Within r²SCAN, In diffusion in bulk hcp Ru (remark: this method missed its lab check) is found to have an excess energy of In on a substitutional site over the most favorable In configuration there of 0.00 eV and an energy of the In–vacancy complex on Ru sites above the most stable In configuration there of 2.29 eV.